{"formula": "4H-SiC", "case": "substitutional fluorine on the carbon site (F_C), 4H polytype, charge 0, spin 1/2, on the quasi-cubic site of C, about Cs symmetry, nucleus: Si with 4 C at 1.88 to 1.89 Å, 4.93 Å from the atom with the most spin, mean of 2 alike", "xc": "HSE", "net spin on the atom (in its Voronoi cell) [electrons]": 0.008, "net s spin on the atom (in its PAW sphere) [electrons]": 0.003, "net p spin on the atom (in its PAW sphere) [electrons]": 0.003}
{"formula": "c-Si", "case": "carbon-carbon pair (Cᵢ–Cᵢ), charge -1, spin 1/2, about Cs symmetry, nucleus: Si with 4 Si at 2.32 to 2.36 Å, 5.12 Å from the atom with the most spin, mean of 2 alike", "xc": "PBEsol on HSE06 geometries", "net spin on the atom (in its Voronoi cell) [electrons]": 0.014}